Calculations on the neutral fluorine interstitial in zinc titanium nitride (space group I-42d, tetragonal) (40-atom supercell) with N12 (remark: doubtful: the moment doesn't fit the electron count, so bands are partly filled on this k-mesh) yield a cell spin magnetic moment of 0.720 μB and a largest on-site spin moment of 0.072 μB.

Calculations on neutral antisite aluminum on the arsenic sublattice (site 2 of 4) in Al3 As4 Ga2 P1 (space group Imm2, orthorhombic) (30-atom supercell) with LDA (remark: doubtful) yield a cell spin magnetic moment of 0.081 μB.

With LDA, we obtain for a neutral magnesium vacancy defect in MgZn5O6 (magnesium zinc oxide) (space group P-4m2, tetragonal) (48-atom supercell) a cell spin magnetic moment of 1.944 μB and a largest on-site spin moment of 0.398 μB.

Calculations on a neutral iodine vacancy defect (next to 2 Ge) in Cs2 Ge1 I4 (space group I4/mmm, tetragonal) (35-atom supercell) with vdW-DF-cx (remark: doubtful) yield a cell spin magnetic moment of 0.463 μB and a largest on-site spin moment of 0.085 μB.

With GGA-PBEsol, we obtain for a neutral rubidium vacancy defect in Cl5 F1 Rb2 Re1 (space group I4mm, tetragonal) (36-atom supercell) a cell spin magnetic moment of 11 μB and a largest on-site spin moment of 1.376 μB.

Calculations on a neutral lithium vacancy defect in I1 Li1 Ni2 O6 (space group R3, rhombohedral) (40-atom supercell) with GGA-PBEsol yield a cell spin magnetic moment of 1 μB and a largest on-site spin moment of 1.318 μB.

With r²SCAN, we obtain for Bi substituting for Si in Ba3SiO5 (space group P-43m) (1 in 4) a cell spin magnetic moment of 1 μB and a largest on-site spin moment of 0.193 μB.

Calculations on a substitutional strontium impurity at the potassium site in potassium hexafluoroiridate(IV) (space group P-3m1, trigonal) (substituted fraction x = 1/6) with LDA yield a cell spin magnetic moment of 2 μB and a largest on-site spin moment of 0.448 μB.

Calculations on a substitutional bismuth impurity at the tin site in ZnAl2SnN4 (zinc aluminum tin nitride) (space group Pm, monoclinic) (substituted fraction x = 1/4) with TASK yield a cell spin magnetic moment of 0.995 μB and a largest on-site spin moment of 0.286 μB.

Calculations on Ta substituting for Al in Ti4AlN3 (space group P63/mmc) (25% Ta) with r²SCAN+D3(BJ)-ATM (remark: doubtful: the moment doesn't fit the electron count, so bands are partly filled on this k-mesh) yield a cell spin magnetic moment of 1.009 μB and a largest on-site spin moment of 0.192 μB.

With r²SCAN+rVV10, we obtain for a substitutional molybdenum impurity at the cadmium site in wurtzite cadmium selenide (space group P6_3mc, hexagonal) (substituted fraction x = 1/18) (remark: doubtful) a cell spin magnetic moment of 0.250 μB and a largest on-site spin moment of 0.196 μB.

With optB86b-vdW, we obtain for the neutral lithium interstitial in Ba2MgF6 (barium magnesium fluoride) (space group P-3m1, trigonal) (27-atom supercell) (remark: doubtful) a cell spin magnetic moment of 0.016 μB and a largest on-site spin moment of 0.001 μB.